DFT results

## orthorhombic AlCoFe2 [Immm, #71]
r2SCAN meta-GGA results
energy of formation: -0.24 eV/atom

## LaNbGe3 [P63/mmc]
r2SCAN meta-GGA results
density: 7.18 g/cm³
energy above competing phases: -28 meV/atom
cohesive energy: 5.07 eV/atom
states at Fermi level: 0.52 per eV per atom

## In2Te2Se [R-3m]
r2SCAN+rVV10 results
energy of formation: -0.43 eV/atom

## grattarolaite (Fe3O3(PO4)) [R3m], double counting: following, bands: pbesol, kelvin: 600
PBEsol+DMFT at 600 K with no U on the anions results
magnetic ions' share of the states at the poorer edge of the gap by DMFT, taken as 0 if there is no gap or a wide band sets it: 41 %

## InAlO3 [P63/mmc], gap: G0W0, wavelength: 589, thickness: 500
r2SCAN with independent particles and G0W0's gap, where absorption reaches 1 per μm results
remark: by direct transitions alone, 0.44 eV above the indirect gap
photon energy at which absorption reaches 1 per μm: 5.26 eV

## orthorhombic AlMn3 [Immm, #71], spin-restricted
r2SCAN meta-GGA results
energy of formation: 0.18 eV/atom

## rhombohedral LiNO3 [R-3c, #167]
r2SCAN meta-GGA results
volume: 9.4 Å³/atom

## orthorhombic SnLa3Si [Cmmm, #65], (010) surface
r2SCAN meta-GGA results
work function: 2.75 eV

## Rb2SrCl4 [Pbam]
r2SCAN meta-GGA results
net moment: 0.00 μB/atom

## tetragonal AlHg2AgSe4 [I-42m, #121]
r2SCAN+rVV10 results
net moment: 0.00 μB/atom

## rhombohedral Ga2MgTe2S2 [R-3m, #166]
r2SCAN+rVV10 results
shear modulus: 20 GPa
Young's modulus: 50 GPa

## tetragonal In2Se2S [I41md, #109]
r2SCAN meta-GGA results
density: 4.09 g/cm³
energy above competing phases: 53 meV/atom
cohesive energy: 3.23 eV/atom